Calculated properties

Calculations on TiRbKCl5 in Pmm2 (2 + 2 superlattice) with DFT-r2SCAN yield a mean distance from K to its 10 nearest neighbours of 3.462 Å.